DFT results

HSE06 (partly with r²SCAN force constants) + T-matrix and Boltzmann transport predicts that a Fe interstitial (Fe_i) in 4H-carborundum (polytype 4H, defect charge -2, defect conc. 1E20/cm3, excl. free-carrier scattering) (remark: the same calculation in r2SCAN missed its lab check on dopants that give free carriers; the defect's scattering is probably a little low; from a small supercell, whose images affect the defect strongly) has an in-plane (⊥ c) lattice thermal conductivity at room temperature of 216 W m-1 K-1 and a lattice contribution to the thermal conductivity in the c direction at room temperature of 190 W m-1 K-1.